DFT results

Task: estimate the r2SCAN result for Ti3CO (space group C2/c, no. 15).
Answer: formation enthalpy -1.57 eV per atom

Task: estimate the HSE06 result for HgMoO4 (space group I41/a).
Answer: formation enthalpy -1.36 eV per atom

Task: estimate the r2SCAN result for Nd5SiTe5 (space group C2/m, no. 12).
Answer: formation enthalpy -1.60 eV per atom

Task: estimate the r2SCAN result for CuNbO3 (space group C2/m).
Answer: formation enthalpy -2.14 eV per atom

Task: estimate the r2SCAN result for Ca2TiIrO6 (space group P21/c, no. 14).
Answer: formation enthalpy -2.65 eV per atom

Task: estimate the r2SCAN result for Zr2B (space group I4/m, no. 87).
Answer: formation enthalpy -0.41 eV per atom

Q: What does r2SCAN give for Ag2CuAsSe4 (space group I-42m, no. 121)?
A: The formation enthalpy is -0.10 eV per atom.

Q: What does r2SCAN give for Mn2Pd5Au5 (space group C2/m, no. 12)?
A: The formation enthalpy is -0.29 eV per atom.

Task: estimate the r²SCAN+rVV10 result for Bi2W2O9 (space group Pbcn).
Answer: formation enthalpy -2.04 eV per atom

Q: What does HSE06 give for BaBi2Nb2O9 (space group Fmm2, no. 42)?
A: The formation enthalpy is -2.30 eV per atom.

Task: estimate the r2SCAN result for Sr5MgNb36O96 (space group C2, no. 5).
Answer: formation enthalpy -2.95 eV per atom

Q: What does r²SCAN+rVV10 give for LiF (space group Fm-3m)?
A: The formation enthalpy is -3.20 eV per atom.
In the lab, it shows a formation enthalpy of -146.3 kcal/mol (rock-salt).